Computed values

r2SCAN meta-GGA gives a Cl$_{i}$ center in Pd$_7$SnP$_2$ (space group I4/mmm, No. 139) (remark: in a cell of 20 atoms) a binding energy of one added Cl atom of -0.53 eV and a volume that one added Cl atom takes up of 26.6 Å³. r2SCAN meta-GGA predicts that interstitial Cl in Hf8C4N (space group R-3m) has a binding energy of one added Cl atom of 1.38 eV, a volume that one added Cl atom takes up of 12.6 Å³ and a change of the cell's net moment with one Cl atom added of 0.00 μB. r2SCAN+rVV10 gives a Cl$_{i}$ center in ordered ZnTe$_{0.8}$Se$_{0.2}$ (space group P3m1, No. 156) (remark: may include the filling of a band) a binding energy of one added Cl atom of -0.88 eV. r2SCAN meta-GGA gives a Cl$_{i}$ center in CoB (space group Pnma, No. 62) (remark: with one B atom pushed out of its site, with the framework broken) a binding energy of one added Cl atom of -9.46 eV. r2SCAN meta-GGA predicts that interstitial Cl in Ti4GaN2 (space group Cmcm) (remark: with one N atom pushed out of its site, with the framework broken) has a binding energy of one added Cl atom of -2.74 eV.